Computed values

GGA-PBEsol run on PdNiGe (Pmn21), neutral Pd vacancy (site 2 of 2), 24-atom cell finished: mean outward shift of the defect site's first shell of neighbours = -0.086 Å, largest shift of a host atom = 0.273 Å
GGA-PBE run on NbVS2Se2, sheet (remark: doubtful) finished: work function = 5.39 eV
MACE-MPA-0+D3(BJ) (machine-learned potential) run on Sn₂S₃Te (R3̄m) finished: elastic constant C44 = 21.47 GPa, Poisson's ratio (Hill average) = 0.283, longitudinal speed of sound in a polycrystal = 3.713 km/s, transverse speed of sound in a polycrystal = 2.041 km/s, elastic Debye temperature = 231.8 K
PBE+D3 run on SnSSe (C2/m), sheet, 3 layers finished: electron affinity = 5.33 eV
SCAN run on WIrO₄ (I4₁md), point defect Sb_Ir, dopant: Sb, 25% finished: density of states within about 0.4 eV of the Fermi level = 0.444 states/eV per atom
GGA-PBE run on L10 PtZn, (110) face, thickness t = 8.1 Å finished: surface energy = 1.52 J/m2
GGA-PBEsol run on WN₂ (P6₃/mmc) finished: lattice constant a = 2.905 Å, lattice constant c = 7.750 Å, density = 12.42 g/cm³, mean distance to the nearest neighbour = 1.626 Å, shortest distance between two atoms = 1.397 Å [experimental value: WN2 (hexagonal): density = 7700 kg/m³]
GGA-PBE run on Ti₃CN₂ (P3̄m1), (101̄0) face, thickness t = 10.5 Å finished: surface energy = 2.94 J/m2
r²SCAN run on Ti₅Nb (P6/mmm) finished: lattice constant a = 4.616 Å, lattice constant c = 5.615 Å
GGA-PBE run on Hf2ZrSe5Te, sheet finished: ionization potential = 5.11 eV
LDA run on MnP-type NiSi (Pnma), (100) face, thickness t = 7.6 Å finished: work function = 4.91 eV [experimental value: NiSi (Pnma): work function = 4.82 eV]
HSE06@PBE run on HgZn3S3Se (P3m1), neutral S-on-Se antisite, 32-atom cell finished: computed widest gap near the Fermi level = 1.882 eV, computed gap between filled and empty levels = 1.882 eV